DFT (r2SCAN) run on amorphous InGaZnO4 (cooled at 270 K/ps), O atom (bonded to 3 In and 1 Zn; 3.90 Å from the defect) at interstitial H (charge +1; as a hydroxyl; nearest metals Zn at 2.6 Å, Zn at 2.6 Å, Zn at 2.7 Å, In at 2.9 Å and Ga at 3.1 Å) (remark: such values missed their lab check; a learned potential made the glass) finished: nuclear quadrupole coupling constant C_Q of ¹⁷O = -3.11 MHz, asymmetry ηQ of the quadrupole coupling tensor = 0.23